crystal	space group	system	functional	remark	result
Hf2Sc4CuAu	Pmmm	2 + 2 superlattice	DFT (r2SCAN)	-	density of states within about 0.4 eV of the Fermi level 1.066 states/eV per atom
cubic Laves phase HfCr₂	-	-	hybrid DFT (HSE06)	-	Poisson's ratio (Hill average) 0.357; longitudinal speed of sound in a polycrystal 5.293 km/s; transverse speed of sound in a polycrystal 2.493 km/s; elastic Debye temperature 342.9 K
AlGa	Amm2, No. 38	periodic 3/3 multilayer	WC	-	computed band gap 0.00 eV
AlAg	P3̄m1, No. 164	periodic 4/4 multilayer	DFT (r2SCAN)	-	bulk modulus 98 GPa
BaMg₂Co	Cmcm, No. 63	-	hybrid DFT (HSE06)	-	magnetic moment 0.38 μB/atom
U2AsPS2	P4/nmm	1 + 1 superlattice	OFR2	-	density of states within about 0.4 eV of the Fermi level 1.228 states/eV per atom; spin polarisation near the Fermi level 70.16 %; largest spin moment on one atom 2.132 μB
Rb₂CaMgSb₂	P4̄m2, No. 115	-	DFT-PBEsol	-	shear modulus (Hill average) 11.97 GPa; Young's modulus (Hill average) 30.22 GPa; elastic constant C11 43.80 GPa; elastic constant C12 9.36 GPa; elastic constant C13 13.27 GPa; elastic constant C33 32.02 GPa
Ta₂Nb₂Mn₃Fe	Pmm2, No. 25	periodic 2/2 multilayer	DFT-PBEsol	-	magnetic moment 0.09 μB/atom
PbAt₂	-	2D sheet, bilayer, one layer rotated by 180°, At over deeper-lying At	LDA (VWN)	-	computed smallest direct gap 1.805 eV
Hf₃Zr₃PtPd	R3, No. 146	periodic 1/1 multilayer	r2SCAN+rVV10	doubtful: it includes the strain energy of another functional's geometry	formation energy -0.44 eV/atom
Hf2Zr2MnFe3	P4mm	2 + 2 superlattice	HISS	doubtful: the cell isn't fully relaxed	computed band gap 0.00 eV
AlGaSnBi₂	P4/nmm, No. 129	periodic 1/1 multilayer	vdW-DF-cx	-	formation energy 0.13 eV/atom
Cr₄BC	P4/nbm, No. 125	periodic 1/1 multilayer	SevenNet-0 (machine-learned potential)	-	volume 9.1 Å³/atom
GeSb2Se4	-	sheet, two layers, parallel, Se over Se	r2SCAN+rVV10	doubtful: the k-mesh, or the interpolation on it, may be too coarse	work function 5.65 eV
PdRu	P6̄m2, No. 187	periodic 1/1 multilayer	PET-OMAD-S (machine-learned potential)	-	volume 13.9 Å³/atom
Zn2TaN3	Cmc21	-	DFT (r2SCAN)	-	hole mass (harmonic mean over directions) 1.446 m_e